DFT results

Task: estimate the r2SCAN+rVV10 result for orthorhombic YAl(BO3)2 in #72.
Answer: volume per atom 10.7 Å³/atom

Q: What does DFT-r2SCAN give for monoclinic Ca5GeP2 in #14?
A: The volume per atom is 26.2 Å³/atom.

Q: What does DFT-r2SCAN give for orthorhombic Ba5CuC2O2 in #63?
A: The volume per atom is 30.6 Å³/atom.

Task: estimate the DFT-r2SCAN result for NbFeGe in P-62m.
Answer: volume per atom 14.7 Å³/atom

Task: estimate the r2SCAN+rVV10 result for triclinic ZnGa2HfS6 in #2.
Answer: volume per atom 20.9 Å³/atom

Q: What does r2SCAN+U+rVV10 give for tetragonal Cs4MnCl6 in #128?
A: The volume per atom is 35.4 Å³/atom.

Q: What does r2SCAN+rVV10 give for tetragonal MgCd2TeSe2 in #119?
A: The volume per atom is 29.5 Å³/atom.

Q: What does DFT-r2SCAN give for hexagonal Mg3TiN3 in #194?
A: The volume per atom is 11.5 Å³/atom.

Q: What does DFT-r2SCAN give for monoclinic Zr3NbRu4B8 in #6?
A: The volume per atom is 11.3 Å³/atom.

Q: What does r2SCAN+U give for trigonal Cu5FeAlRh5O13 in #156?
A: The volume per atom is 11.4 Å³/atom.

Task: estimate the DFT-r2SCAN result for tetragonal CrNb11O12 in #139.
Answer: volume per atom 12.3 Å³/atom

Task: estimate the DFT-r2SCAN result for tetragonal Ti2MnFeRuCu in #129.
Answer: volume per atom 13.8 Å³/atom